* Zn4CoO5 in P3m1: r2SCAN+U E_f -1.61 eV/atom
* tetragonal Mo5Ge3 in I4/mcm, #140: DFT-r2SCAN (remark: the crystal is unstable) negative of the reaction energy (−ΔEr) with solid S 1.44 eV per S atom
* orthorhombic ZrTaP(103) surface in Pnma, #62: r2SCAN+rVV10 surface energy γ 2.61 J m⁻²
* rhombohedral Sc3Fe8Al in R3m, #160: DFT-r2SCAN average volume per atom 14.2 Å^3/atom
* hexagonal SmRhSn(11-21) surface in P-62m, #189: DFT-r2SCAN surface energy γ 1.14 J m⁻²
* orthorhombic TmNiSn in Pnma, #62: DFT-r2SCAN (remark: 4f moments left out) net magnetic moment μ 0.00 Bohr magnetons per atom
* orthorhombic ScMn2B in Cmcm, #63, double counting: fixed, bands: pbesol, kelvin: 600: PBEsol+DMFT at 600 K with a fixed double counting magnetic-ion share of the DMFT DOS at the gap edge where that share is smaller (0 if gapless or if a wide band sets the gap) 0.00 %, average long-lived magnetic moment of the Mn atoms from DMFT 1.39 μ_B
* CrTcOF5·4H2O in P21, (11-1) surface: r2SCAN+U+rVV10 surface energy γ 0.46 J m⁻²